Compound  Symmetry  observed  Functional  Remark  Result
Li2 O4 W1  No. 13  -  HSE06  -  calculated minimum direct energy gap 5.16 eV; theoretical density 5.91 g/cm3
N2 Se3 Tb4  No. 12  -  HSE06  4f levels left out  calculated minimum direct energy gap 2.25 eV
NaNbO2  P63/mmc  -  r2SCANh  -  calculated minimum direct energy gap 2.41 eV; theoretical density 5.68 g/cm3; ΔE vs. competing phases -107 meV atom⁻¹
RbOH  P4mm  -  HSE06  -  calculated minimum direct energy gap 5.65 eV
PbFCl-type CaBrF  P4/nmm  -  HSE06  -  calculated minimum direct energy gap 6.40 eV; theoretical density 3.48 g/cm3; ΔE vs. competing phases -3 meV atom⁻¹
YOBr  P4/nmm  -  vdW-DF3-opt2  -  calculated minimum direct energy gap 4.24 eV
Ba2 Fe2 O5  No. 5  -  HSE06  -  calculated minimum direct energy gap 4.18 eV
Ba1 N2 Sn1  No. 122  -  HSE06  -  calculated minimum direct energy gap 2.51 eV
Ni1 O3 Tc1  No. 155  -  r2SCAN+U  -  calculated minimum direct energy gap 1.73 eV
Ag1 Al3 Te5  No. 8  -  HSE06  -  calculated minimum direct energy gap 1.41 eV; theoretical density 4.76 g/cm3; ΔE vs. competing phases 45 meV atom⁻¹
Cs2Cu2SnS4  C222  -  HSEsol  -  calculated minimum direct energy gap 1.94 eV; theoretical density 4.79 g/cm3; ΔE vs. competing phases 28 meV atom⁻¹
K1 Sb1  No. 14  band gap 0.9 eV  PBE  -  calculated minimum direct energy gap 0.68 eV